Calculated properties

TaLaBa2O6 (R-3), Ce_Ba defect, with 12.5% cerium by DFT-HSE06 (remark: doubtful) -> net spin magnetic moment per cell 2 Bohr magnetons
InNiO3 (Pnma), (001) surface, 10.2 Å film by DFT-r2SCAN -> density of states N(E) averaged over approximately E_F ± 0.2 eV 0.159 states/eV per atom, spin polarisation near the Fermi level 98.50 %, maximum spin magnetic moment on a single atom 0.940 Bohr magnetons
In3Ga3Al2Sb8 (Cm), Si substituting for Ga (site 1 of 3), 1 in 9 by DFT-HSE06 -> calculated energy separation between the highest filled and lowest empty states 0.000 eV
V2WSi2 (P4/mbm), (100) surface, 16.1 Å film by N12 (remark: doubtful: it includes the strain energy of another functional's geometry) -> surface energy σ 2.87 J m⁻²
Pb7MgSe8 (C2/m) by PET-OMat-S (machine-learned potential) -> formation energy from the elements -0.63 eV atom⁻¹
α-TeO2 (P41212), Ca substituting for Te, 1 in 8 by rev-vdW-DF2 (remark: doubtful: it includes the strain energy of another functional's geometry) -> substitution energy -3.48 eV
Heusler AlCo2Ta, Zn_Co defect, 1/16 substitution by DFT-r2SCAN -> substitution energy 1.40 eV
In2Au4Sb (P21/m) by DFT (LDA) -> density of states N(E) averaged over approximately E_F ± 0.4 eV 0.396 states/eV per atom